Simulation summary

Si(111), with one OH on each top Si atom, reaction O-H* + MoO2Cl2 → O-MoO2Cl* + HCl (first ligand exchange), slab model with a 1.15 nm² lateral cell by transition-state theory on HSE06-D3(BJ)//r2SCAN+rVV10 with a ωB97M-V cluster correction (remark: r2SCAN+rVV10 missed its lab check on barriers) -> log10 of the rate of crossing the barrier in s⁻¹ (from the gas at 1 Torr, per free site, 200 °C) 1.5, log10 of the rate of crossing the barrier in s⁻¹ (from the gas at 1 Torr, per free site, 300 °C) 1.2, log10 of the rate of crossing the barrier in s⁻¹ (from the gas at 1 Torr, per free site, 400 °C) 1.1, log10 of the rate constant of crossing the barrier in s⁻¹ (from the adsorbed state, 100 °C) 1.7, log10 of the rate constant of crossing the barrier in s⁻¹ (from the adsorbed state, 200 °C) 4.1, log10 of the rate constant of crossing the barrier in s⁻¹ (from the adsorbed state, 300 °C) 5.6